First-principles data

Formula  Symmetry  Method  Result
Ca₇LiGe₃H₃  Pnma  r2SCAN shifted to the HSE06 gap  computed onset above band gap 0.18 eV; onset of direct absorption at 10 per μm 1.71 eV; direct absorption at 589 nm 29 per μm; efficiency of an ideal solar cell 0.5 μm thick by direct absorption 28.4 %
Rb4MgBr6  R-3c  DFT-HSE06  computed least direct gap 5.28 eV; computed band gap with spin-orbit coupling 5.12 eV; computed least direct gap with spin-orbit coupling 5.12 eV